DFT results

formula, symmetry, system, functional, result
YCu4Zn2, I4/mmm, +2.25% biaxial strain in the (001) plane, r2SCAN meta-GGA, DOS near EF (about ±0.2 eV) 0.448 states/eV per atom; avg. in-plane stress (+ = tension) 4.800 GPa
Heusler HfNi2Al, Fm-3m, -, vdW-DF3-opt1, DOS near EF (about ±0.2 eV) 0.704 states/eV per atom; mean magnitude of the group velocity on the Fermi surface 3.909 10⁵ m/s
HfTi2Zn3, P4/mmm, -, vdW-DF3-opt2, mean atomic volume 15.8 Å³/atom
Ta2Li, P21/m, at a pressure of 20 GPa, MS-PBEl, mean atomic volume 14.7 Å³/atom
MgCdTe2, P-4m2, +2.4% biaxial strain in the (001) plane, r2SCAN meta-GGA, mean atomic volume 34.9 Å³/atom
MgLuNO, P4/mmm, -, HSE06 hybrid DFT, mean atomic volume 12.0 Å³/atom
LiYC, F-43m, -, PET-OMAD-S+D3(BJ) (machine-learned potential), longitudinal sound velocity vl (polycrystalline) 5.478 km s⁻¹; transverse elastic wave velocity in the polycrystal 2.457 km s⁻¹; elastic Debye temperature θD 338.9 K
Cu2ZnSiS2Te2, Fmm2, -, r2SCAN meta-GGA, electron effective mass 0.30 mₑ
ordered K0.5Rb1.5In2PbSn, I4mm, -, MACE-MPA-0 (machine-learned potential), modulus of rigidity (Hill average) 7.26 GPa; VRH Young's modulus 18.45 GPa; largest normal-mode wavenumber at the simulation cell's Brillouin-zone center 110.0 1/cm; mixing energy relative to Rb2In2PbSn and K2In2PbSn in the P4mm structure 1.637 meV atom⁻¹; polycrystalline Poisson's ratio ν (Hill average) 0.272; longitudinal sound velocity vl (polycrystalline) 2.115 km s⁻¹
KScTeSe, P1, -, PET-OMat-S (machine-learned potential), bulk modulus K 33 GPa
HfZrCoNi, Amm2, -2% biaxial strain in the (001) plane, PBEsol+DMFT, calculated band gap Eg 0.00 eV
FeSeS, Pmn21, -, RS-DDH, calculated lowest direct band-gap energy E_dir 1.680 eV